First-principles data

| Compound | System | Functional | Distance between the central Sn and the leaving N [Å] |
|---|---|---|---|
| SnF3-NHSn(OH)3 in water | before the bond indicated by the dash is attacked | B3LYP-D4/C-PCM | 1.978 |